Calculated properties

Crystal, Symmetry, Theory, Atomic volume [Å^3/atom]
TaNb2Au2C2, R-3m, DFT-r2SCAN, 14.4
monoclinic BPH, #8, HSEsol, 11.1
Ba4Pd2ZrO8, Immm, DFT-HSE06, 16.4
trigonal Ta2CdO6, #162, DFT-HSE06, 12.9